Computed values

Crystal; Space group; System; Functional; Remark; Result
RhSi; Pnma; vacancy-assisted Ge migration, on Si's site, paired with a vacancy of Si, axes b < a < c; RPBE on r2SCAN geometries; not checked against measurements; vacancy–solute binding energy, positive for attraction 0.10 eV
WF6* + Si(CH3)3* → WF5* + SiF(CH3)3* on W(110); -; -; optB88-vdW//rev-vdW-DF2; "the same calculation in rev-vdW-DF2 missed its lab check; an adsorbed state has a lower form, perhaps behind a barrier; the path may rise further; a lower path, on which other bonds change too, may exist; only an estimate, as no saddle converged; further bonds break past the saddle"; E_TS − E_IS, with the reactants adsorbed separately as the initial state 0.58 eV
CaF2; Fm-3m; Na on Ca's site next to a vacancy of F, in its lowest form at each charge; hybrid DFT (HSE06); "the supercell may bias an open shell's anisotropy; not checked against measurements"; "dΔE_f/dε for (001) in-plane biaxial strain (positive in tension), q = -1, ε_F = 0 at the VBM -46 meV/%; dE_f/dε for uniaxial stress ∥ [110] (ε > 0 in tension, q = -1, E_F = E_VBM, min. over orientations) -13 meV/%; upper limit over orientations of the formation energy vs. tensile strain slope, uniaxial stress along [110], charge -1, Fermi energy at the valence band edge -11 meV/%"
F⁻-induced Si–O bond scission in the SiO2 model cluster SiF3-OSiH3 in water; -; 6 further explicit waters, etchant at 1 mol/L, associative path; PBE0-D3(BJ)/SMD//B3LYP-D4; "this method missed its lab check; the change with temperature is unreliable"; lg(k/s⁻¹) per bond from Eyring theory at 80 °C and c(etchant) = 1 mol/L 8.4
cubic Y2O3; -; (Hf_Y + O_i) complex, charge -1, C1 symmetry, local vibrational mode: the highest of 3, mainly a stretch of Hf-O; RPBE at r2SCAN's lattice; its lab check passed, but had no case like this; harmonic vibrational frequency 669 cm^-1
atomic N on Mo(110) pre-covered by ethylbenzene at 1.7 molecules/nm²; -; 1.75 nm² cell, PhEt: ethylbenzene; RPBE//rev-vdW-DF2; "the same calculation in rev-vdW-DF2 missed its lab check on clean surfaces; the search may have missed a lower arrangement of the layer; the clean surface's cell may differ in width"; shift in adsorption energy vs. the clean surface (positive if weaker) -0.04 eV
reaction of [In(C10H13N2O8)(H2O)] with H2O in water to give [In(C10H12N2O8)(H2O)2]⁻ and H⁺; -; ligand, in any protonation state: ethylenediaminetetraacetate; ωB97M-V/C-PCM//B3LYP-D4 with no outer waters and a literature proton hydration energy; the same calculation in ωB97M-V/SMD missed its lab check; pK_a at 25 °C -1.4
SiH3SiHSiH3* on Si-terminated tetragonal WSi2(112) with F* preadsorbed at 14.5 nm⁻²; -; 1.24 nm² cell; rev-vdW-DF2; "the surface itself rearranges; the layer rearranges into a higher form than its reference, and a lower one may exist; the layer has a lower arrangement that the search missed; may include a further rebuilding of the surface"; "q_ads (Bader) 0.34 e; change in work function due to adsorption -0.40 eV; ω_max of the adsorbate (harmonic) 2208 cm^-1"
perovskite BaZrO3 with 1 Zr replaced by Ge in a supercell of 8 formula units; -; stress-free, space group C2/m; DFT-PBEsol; "not checked against measurements; its symmetry isn't settled"; "lowest zone-center optical phonon frequency of the 40-atom cell without LO-TO splitting 8 cm^-1; highest optical phonon frequency at q = 0 (40-atom cell, no non-analytical correction) 807 cm^-1"
Mo monomer on Al(111) with a quarter of the first-layer atoms replaced by Ta; -; -; RPBE; "the same calculation in r2SCAN+rVV10 missed its lab check on metal adatoms; the added element's arrangement is assumed"; E_ads (vs. isolated atom, negative = bound) -2.973 eV
ferroelectric orthorhombic HfO2; -; (Y_Hf + Zr_Hf) complex, charge +1, spin 1, about C1 symmetry, nucleus: Hf with 7 O at 2.05 to 2.21 Å, 4.2 Å from the atom with the most spin; PBEsol on HSE06 geometries; the electron may be partly the host's own; net unpaired spin inside the atomic Voronoi polyhedron -0.012 electrons
ZrCp(NMe2)3 adsorbed on bare rutile SnO2(110); -; coverage 0.78 per nm², intact; RPBE-D3//r2SCAN+rVV10; "not checked against measurements; partly dissociated, with a bond stretched by over 18%; depends on the slab's thickness"; adsorbate binding energy E_b (more negative = stronger binding) -2.07 eV